formula & space group & system & method & remark & calculated band gap Eg [eV] \\
\hline
In2AlSb3 & #59 & - & HISS & - & 0.0 \\
Ca3Ag2Al7 & #166 & - & HSE06 & - & 0.0 \\
Y6AuAg5 & #10 & - & HSE06 & - & 0.0 \\
ScRhCoSi2 & #119 & - & PBEsol & - & 0.0 \\
SrHOI & Pnma & (010) surface, 10.5 Å film & r2SCAN & - & 4.0 \\
Sc2In2GaN5 & Immm & - & sX-LDA & - & 1.7 \\
Pb2Sn2SSe3 & #12 & - & PBE0 & doubtful: the run may have ended in a false, metastable or unconverged electronic or spin state & 0.2 \\
Cd3SSeTe & #186 & (10-10) slab, 11.3 Å thick film & r2SCAN & - & 1.2 \\
KN3 & R-3m & (11-20) surface, 10.3 Å film & PBEsol+D3(BJ) & - & 3.8 \\
Zr6C3O2 & #12 & (1 1 0) slab, 14.1 Å thick film & r2SCAN & - & 0.0 \\
Mg2HfZn3 & #123 & (1 1 0) slab, 8.9 Å thick film & r2SCAN & - & 0.0 \\
RuAgCu2 & - & (11-20) film, about 8 Å thick & HISS & - & 0.0 \\